Computed values

When one impact of a neutral 50 eV Ar atom on pristine W(110) (75° off-normal incidence, aimed along a line 1.83 Å from one top-layer W atom and 1.43 Å from another, substrate temperature 0 K) is calculated with r²SCAN molecular dynamics (remark: not checked against measurements; one trajectory, not a mean), the substrate broken-bond count (final state) is 0.00.
When one impact of a neutral 25 eV Ar atom on bare Si(100), with buckled dimers (p(2×2)) (incident at 75° from the normal, on a line that passes 1.56 Å from Si at the top and 1.55 Å from Si 0.7 Å below the top, slab at 0 K) is calculated with r²SCAN molecular dynamics (remark: not checked against measurements; one trajectory, not a mean), the substrate broken-bond count (final state) is 0.00.